Within DFT-PBE, monoclinic ordered Sn0.5Ge0.5O2(001) (#14) (9.9 Å slab) is found to have an EA of 6.86 eV.